First-principles data

Gd3NiPdAgIn3 (space group P-6); r2SCAN meta-GGA; net magnetic moment μ: 2.50 μB per atom